Computed values

Task: estimate the r2SCAN+rVV10 result for KTaO3 in its perovskite form ((001) film at +3% biaxial strain, space group Amm2) (remark: not checked against measurements).
Answer: average bond length d_av of K 2.851 Å, shortest bond distance involving potassium 2.758 Å, effective coordination number (ECN) of potassium 11.8, maximum K displacement from the ideal position 0.12 Å, average bond length d_av of Ta 1.978 Å and shortest bond distance involving tantalum 1.906 Å

Q: What does r2SCAN+rVV10 give for Sr3Ti2O7 in the Ruddlesden-Popper structure with potassium on strontium sites and tantalum on titanium sites (1 K and 1 Ta in 2 formula units) (lowest arrangement found, stress-free, space group Amm2) (remark: not checked against measurements)?
A: The average bond length d_av of K is 2.727 Å, the shortest bond distance involving potassium is 2.511 Å, the effective coordination number (ECN) of potassium is 8.7, the maximum K displacement from the ideal position is 0.10 Å, the average bond length d_av of Sr is 2.717 Å and the shortest bond distance involving strontium is 2.444 Å.